DFT results

With PET-OMat-S (machine-learned potential), we obtain for Ga3ZnCo4 (P4/mmm) a volume per atom of 11.9 Å³/atom.

With PBEsol+DMFT, we obtain for NiCu2Co2 (P1) a largest paramagnetic-state d-shell local moment at long times of 1.099 μ_B, a maximum instantaneous local moment of a d shell of 1.667 μ_B and a ratio of the quasiparticle effective mass to the band mass of 2.828.

Calculations on Co8Ru (I4/mmm) with SevenNet-l3i5 (machine-learned potential) yield a volume per atom of 11.3 Å³/atom.

With MACE-MPA-0 (machine-learned potential), we obtain for AgAuSc (I4mm) a lowest ω_opt(Γ) (< 0 if imaginary) of 104.1 1/cm.